DFT results

AuSb2 in P-3m1 by r²SCAN+rVV10 => reflectivity at 450 nm 86 %, reflectivity at 550 nm 87 %, reflectivity at 633 nm 87 %, reflectivity at 650 nm 87 %
monoclinic Se in Cc by r²SCAN+rVV10 => Pugh's ratio B/G 2.82, speed of longitudinal sound waves 1.77 km/s, transverse wave speed c_T 0.87 km/s, mean sound velocity v_m 0.98 km/s, Θ_D 89 K, κ_ph,min 0.18 W/mK [experimental value: Se (amorphous): longitudinal speed of sound 1.83 km/s, transverse speed of sound 0.96 km/s (290 K); Se (hexagonal, P3121): Debye temperature 150 K (determined at low temperature)]
inverse perovskite OPbYb3 by r2SCAN meta-GGA (remark: metallic, and in good metals electrons carry most of the heat) => Pugh's ratio B/G 1.35, speed of longitudinal sound waves 3.42 km/s, transverse wave speed c_T 2.09 km/s, mean sound velocity v_m 2.31 km/s, Θ_D 245 K, κ_ph,min 0.54 W/mK
orthorhombic Ca3In2Zn2 in Cmmm by r2SCAN meta-GGA => atomic volume 25 Å³/atom